Computed values

InSc4YN6 (space group #164) by LDA → computed band gap 0.24 eV
InNiY2 (space group #123) by LDA (VWN)+SOC → computed band gap 0.00 eV
AlGaPSb (space group #25), +2% biaxial strain in the (010) plane by PET-MAD-S 1.6 (machine-learned potential) → average lattice thermal conductivity at 300 K 23.81 W/mK, lattice thermal conductivity (κxx + κyy + κzz)/3 at 300 K with one isotope per element 24.40 W/mK
zinc monoxide (space group #186), +1% biaxial strain in the (11-20) plane by vdW-DF-cx → computed Eg^dir 0.620 eV [experiment: unstrained ZnO (wurtzite, P63mc): band gap 3.2 eV]